{"compound": "wurtzite GaN", "system": "complex of H in an interstitial position and Mn substituting for Ga, charge 0, spin 5/2, about C3v symmetry, nucleus: Ga with 4 N at 1.90 to 1.96 Å, 3.28 Å from the atom with the most spin, mean of 6 alike", "method": "r2SCAN on HSE06 geometries", "CQ(⁶⁹Ga) [MHz]": -9.68, "local spin population from Voronoi analysis [electrons]": 0.011}